Formula & Space group & Case & Functional & Remark & Result \\
\hline
barium lead oxide BaPb$_{3}$O$_{4}$ & Cmmm & - & PBEsol+D3(BJ) & doubtful: the gap is so narrow that the bands may be inverted & m$_{e}$* 0.11 m_e \\
manganese iron rhodium germanide MnFeRhGe & F$\bar{4}$3m & - & HSE06 hybrid DFT & doubtful: the run may have ended in a false, metastable or unconverged electronic or spin state & N(E) within ~0.2 eV of E$_{F}$ 0.645 states/eV per atom; DOS spin polarization near E$_{F}$ -49.06 %; largest local magnetic moment (spin contribution) 3.753 μ_B \\
yttrium scandium indium nitride YSc$_{4}$InN$_{6}$ & P2/m & - & r2SCAN meta-GGA & - & m$_{e}$* 0.31 m_e \\
Br2 I2 Li2 Zn1 & P1 & -1% uniaxial strain along [010] & HSE06 hybrid DFT & - & lattice constant a 5.990 Å; lattice parameter b 6.004 Å; cell parameter along the c axis 7.411 Å; ρ 3.671 g/cm³; mean nearest-neighbour (NN) spacing 2.526 Å; shortest Br nearest-neighbour distance 2.456 Å \\
mercury zinc selenide HgZnSe$_{2}$ & Cm & -1.5% uniaxial strain along [11-20] & PET-MAD-S 1.6 (machine-learned potential) & - & E$_{strained}$ − E$_{unstrained}$ 0.916 meV per atom; applied uniaxial stress (σ > 0 for tension) -0.748 GPa \\
Sn3S2Se2Te2 & P3m1 & - & rev-vdW-DF2 & - & ΔH$_{f}$ -0.27 eV per atom \\
Y2GaAlN4 & C2/m & +1% uniaxial strain along [010] & HSE06 hybrid DFT & - & distance from N to its farthest first-shell neighbor 2.357 Å; mean ε$_{trans}$ -0.340 % \\
Cu2InGaSe4 & I-4 & - & HSE06 hybrid DFT & - & volume per atom 25.8 Å^3/atom \\
Mg1 Mn4 S4 Te1 & I$\bar{4}$m2 & - & TASK & - & theoretical E$_{g}$ 1.65 eV \\
Au-Co-Sn compound Au$_{2}$CoSn & F$\bar{4}$3m & - & MACE-MPA-0 (machine-learned potential) & without LO-TO splitting & highest-frequency Γ mode without LO–TO splitting 136 cm-1 \\
Cd4 S4 Se1 Zn1 & P1 & -1.5% uniaxial strain along [010] & HSE06 hybrid DFT & - & lattice constant a 5.879 Å; lattice parameter b 7.032 Å; cell parameter along the c axis 7.190 Å; ρ 4.832 g/cm³; mean nearest-neighbour (NN) spacing 2.460 Å; shortest S nearest-neighbour distance 2.352 Å \\
Pb3ZnSe2Te2 & Pmm2 & - & MS-B86bl & doubtful & m$_{e}$* 0.22 m_e \\